With r²SCAN on HSE06 geometries, we obtain for Ru on Al's site in alpha-Al2O3 (R-3c) (charge +2, spin 3/2, about C3 symmetry, nucleus: Ru with 6 O at 1.89 to 1.96 Å, part of the defect and with the most spin) (remark: transition-metal guests' couplings missed their lab check; the orbital term is left out, and may be large) an isotropic hyperfine coupling constant a$_{iso}$ for ruthenium-101 of 66.0 MHz and an axial HFC constant b for Ru-101 (A$_{parallel}$ = a + 2b) of -0.24 MHz.
With DD-PBE0 on HSE06 geometries, we obtain for Ru on Ti's site in tetragonal SrTiO3 (I4/mcm) (charge +1, spin 3/2, about C1 symmetry, nucleus: Ru with 6 O at 1.90 to 1.96 Å, part of the defect and with the most spin) (remark: transition-metal guests' couplings missed their lab check; some of the distortion may be the host's own; the orbital term is left out, and may be large) an isotropic hyperfine coupling constant a$_{iso}$ for ruthenium-101 of 65.4 MHz and an axial HFC constant b for Ru-101 (A$_{parallel}$ = a + 2b) of 0.09 MHz.
With DFT-HSE06, we obtain for a Ru-on-Ga substitution in hexagonal GaN (charge 0, spin 1/2, about Cs symmetry, nucleus: Ru with 4 N at 2.00 to 2.04 Å, part of the defect and with the most spin) (remark: transition-metal guests' couplings missed their lab check; the orbital term is left out, and may be large) an isotropic hyperfine coupling constant a$_{iso}$ for ruthenium-101 of 57.2 MHz and an axial HFC constant b for Ru-101 (A$_{parallel}$ = a + 2b) of 29.6 MHz.